Computed values

- C2H4Sb4 in Cc, at 1.5 GPa: r2SCAN+D3(BJ) calculated direct band gap 0.758 eV
- trigonal Be3Hg3SeTe5 in #156, +1% uniaxial strain along [0001]: HSE06 calculated direct band gap 0.308 eV
- Sr2Ta2O7 in Cmc21, +1% biaxial strain in the (001) plane: r²SCAN calculated direct band gap 3.371 eV; vs experiment: unstrained Sr2Ta2O7 (Cmcm): band gap = 4.5 eV
- monoclinic C5FeO5 in #15, at 4.5 GPa: PBEsol calculated direct band gap 3.449 eV
- tetragonal KAlSe2 in #140, +2.4% biaxial strain in the (001) plane: B3LYP calculated direct band gap 4.334 eV, median of the optical transition energies 7.396 eV
- orthorhombic Mg8SeTe7 in #42: DD-RSH-CAM calculated direct band gap 3.530 eV
- rhombohedral MgCd2Sn2S5 in #166, on the lattice of MgCd2Sn2Se5: PBEsol calculated direct band gap 0.608 eV
- cubic CsBaH3 in #221: r²SCAN calculated direct band gap 2.550 eV
- SrZrF6 in Fm-3m: ωB97X calculated direct band gap 14.15 eV
- rhombohedral HgZnSTe in #160: B3PW91 calculated direct band gap 0.884 eV
- orthorhombic SrCa3Ti4O12 in #38: HSE12 calculated direct band gap 4.110 eV
- trigonal Ga5Al3Se7S in #156, at 1.5 GPa: DSH calculated direct band gap 2.199 eV
- MgSn3O4 in P4mm: HSE06 calculated direct band gap 1.705 eV
- hexagonal WSi2 in P6222, +1% uniaxial strain along [0001]: vdW-DF3-opt1 (remark: doubtful: the gap is so narrow that the bands may be crossed or inverted) calculated direct band gap 0.661 eV
- 8H-SiC in #186: HSE06 calculated direct band gap 3.892 eV, median of the optical transition energies 8.892 eV; vs experiment: SiC (cubic, F-43m): smallest direct gap = 6.0 eV (300 K)
- tetragonal Al2Se3 in #109: HSE06 calculated direct band gap 3.553 eV, Hill shear modulus 17.30 GPa, E_VRH 42.95 GPa, elastic stiffness c11 70.50 GPa, elastic stiffness c12 11.79 GPa, elastic stiffness c13 10.80 GPa; vs experiment: Al2Se3 (wurtzite, P63mc): band gap = 3.1 eV (298 K)